{"compound": "Rh2Zn6Ga", "space_group": "C2/m", "method": "r2SCAN", "formation energy per atom [eV per atom]": -0.32}
{"compound": "Ba2MgAg6Al", "space_group": "R-3m", "method": "r2SCAN", "formation energy per atom [eV per atom]": -0.17}
{"compound": "Y5In2Ga2", "space_group": "Cmce", "method": "r2SCAN", "formation energy per atom [eV per atom]": -0.61}
{"compound": "ordered Mg0.75Hg0.25Po", "space_group": "P-43m", "method": "r²SCAN+rVV10", "formation energy per atom [eV per atom]": -0.54}
{"compound": "TlNiOs2O8", "space_group": "P-3", "method": "r²SCAN+U", "formation energy per atom [eV per atom]": -1.06}
{"compound": "BaPd2Ga2", "space_group": "P21/c", "method": "r2SCAN", "formation energy per atom [eV per atom]": -0.74}
{"compound": "YCu3Ti4O12", "space_group": "Im-3", "method": "r²SCAN+U", "formation energy per atom [eV per atom]": -2.67}
{"compound": "BaCuGe3", "space_group": "I4mm", "method": "r2SCAN", "formation energy per atom [eV per atom]": -0.36}
{"compound": "KRu(SO4)2", "space_group": "C2/m", "method": "r2SCAN", "formation energy per atom [eV per atom]": -1.50}
{"compound": "La2Al3Si", "space_group": "Pmm2", "method": "r2SCAN", "formation energy per atom [eV per atom]": -0.64}
{"compound": "C7H9FN2O2", "space_group": "P-1", "method": "r²SCAN+rVV10", "formation energy per atom [eV per atom]": -0.37}
{"compound": "KTl2ScCl6", "space_group": "R-3", "method": "r²SCAN+rVV10", "formation energy per atom [eV per atom]": -1.97}
{"compound": "TaRh6Be5", "space_group": "Immm", "method": "r2SCAN", "formation energy per atom [eV per atom]": -0.68}
{"compound": "CsNa4Au3F12", "space_group": "Im-3", "method": "r2SCAN", "formation energy per atom [eV per atom]": -2.08}
{"compound": "Na3Y3NpSe8", "space_group": "R-3m", "method": "r²SCAN+rVV10", "formation energy per atom [eV per atom]": -1.90}
{"compound": "MgHgSe2", "space_group": "I-42d", "method": "r²SCAN+rVV10", "formation energy per atom [eV per atom]": -0.83}
{"compound": "Nb2Rh3Pt3", "space_group": "Pmmm", "method": "r2SCAN", "formation energy per atom [eV per atom]": -0.66}
{"compound": "CaNiIn6", "space_group": "P4/mmm", "method": "r2SCAN", "formation energy per atom [eV per atom]": -0.26}
{"compound": "ErReB4", "space_group": "Pbam", "method": "r2SCAN", "formation energy per atom [eV per atom]": -0.67}
{"compound": "Fe6Ni5Ir", "space_group": "Cmmm", "method": "r2SCAN", "formation energy per atom [eV per atom]": -0.10}
{"compound": "ScPtCuZn", "space_group": "F-43m", "method": "r2SCAN", "formation energy per atom [eV per atom]": -0.66}
{"compound": "Sr3Sn5", "space_group": "Cmcm", "method": "r2SCAN", "formation energy per atom [eV per atom]": -0.63}
{"compound": "Ru2PdGa4", "space_group": "I4/mmm", "method": "r2SCAN", "formation energy per atom [eV per atom]": -0.41}
{"compound": "PaSbTe", "space_group": "P4/nmm", "method": "r²SCAN+rVV10", "formation energy per atom [eV per atom]": -0.87}
{"compound": "KYMgSe3", "space_group": "Cmcm", "method": "r²SCAN+rVV10", "formation energy per atom [eV per atom]": -1.80}
{"compound": "C11H15N3O6", "space_group": "P-1", "method": "r²SCAN+rVV10", "formation energy per atom [eV per atom]": -0.34}
{"compound": "Sc2CoAl4Ge2", "space_group": "I4/mmm", "method": "r2SCAN", "formation energy per atom [eV per atom]": -0.62}
{"compound": "AgIn", "space_group": "P-6m2", "method": "r2SCAN", "formation energy per atom [eV per atom]": 0.01}
{"compound": "KHgBr2Cl", "space_group": "P2_1/m", "method": "r²SCAN+rVV10", "formation energy per atom [eV per atom]": -1.23}
{"compound": "K2Zr(NH2)6", "space_group": "R-3c", "method": "r2SCAN", "formation energy per atom [eV per atom]": -0.55}
{"compound": "Li3SrVN3", "space_group": "R-3", "method": "r2SCAN", "formation energy per atom [eV per atom]": -1.02}
{"compound": "BiSc6O12", "space_group": "R-3", "method": "r2SCAN", "formation energy per atom [eV per atom]": -3.15}